Simulation summary

[HISS] monoclinic hafnium(IV) oxide, Rh in an interstitial position, μ_tot(q = +3) = 0 μB, μ_tot(q = +2) = 1 μB (remark: a lower electronic state was found; an unsure charge correction; the host also self-traps holes; such barriers missed their lab check, and real ones can be far lower): height of the crossing point above the initial-state minimum in the configuration coordinate diagram, hole capture at q = +2 = 0.00 eV, Marcus-theory energy barrier to hole capture, initial charge +2 = 0.02 eV